WC predicts that MgZnO2 (space group P4/mmm) has a theoretical band gap of 1.65 eV. In the lab, Mg0.5Zn0.5O (alloy) shows a band gap of 4.5 eV (film).